Task: estimate the DFT (r2SCAN) result for a defect pair of a substitutional B atom and a substitutional Te atom in silicon-I (charge +1, C3v symmetry).
Answer: mean distance from B to 3 Si neighbours (for the defect's B, 64-site cell, one k-point) 2.086 Å and net spin moment 0 μB